First-principles data

the study of adsorption in BEEF-vdW (on RPBE's structures) predicts that the (100) facet of Zr2PdGe (P21/m, #11) (slab: large) has a BEEF-vdW error estimate for E_ads(C) of 0.26 eV, a σ(E_ads) of CH3 from the BEEF-vdW ensemble of 0.16 eV and a BEEF-vdW ensemble uncertainty in the adsorption energy difference between C and CH3 of 0.29 eV.
r2SCANh predicts that Mg7HgZn8Si16As32 (I-4, #82) has a ΔEf of -0.33 eV/atom.